[r2SCAN+U] trigonal Co2CaF6 (P-31m), T/K = 300: κ_L,a = 6.7 W m-1 K-1, lattice thermal conductivity along the b axis = 6.7 W m-1 K-1, lattice thermal conductivity along the c axis = 4.8 W m-1 K-1
[DFT-r2SCAN] rhombohedral calcium cyanate (R3c), T/K = 300: κ_L,a = 0.91 W m-1 K-1, lattice thermal conductivity along the b axis = 0.91 W m-1 K-1, lattice thermal conductivity along the c axis = 0.80 W m-1 K-1
[DFT-r2SCAN] trigonal Ti5PtBa6O18 (P3m1), T/K = 300: phonon thermal conductivity = 2.4 W m-1 K-1, isotopically pure lattice thermal conductivity = 2.4 W m-1 K-1, lattice contribution to the thermal conductivity with 100 nm grains = 2.0 W m-1 K-1, lattice thermal diffusivity α_L = 0.96 mm²/s, C_V per unit volume = 2.49 MJ/(m³ K), heat-capacity-weighted anharmonic phonon linewidth as a percentage of frequency = 3.4
[r2SCAN+rVV10] orthorhombic Sr2BaNa3Sb3 (Amm2), T/K = 600: phonon thermal conductivity = 1.1 W m-1 K-1, isotopically pure lattice thermal conductivity = 1.1 W m-1 K-1, lattice contribution to the thermal conductivity with 100 nm grains = 0.93 W m-1 K-1, lattice thermal diffusivity α_L = 0.88 mm²/s, C_V per unit volume = 1.26 MJ/(m³ K), heat-capacity-weighted anharmonic phonon linewidth as a percentage of frequency = 3.3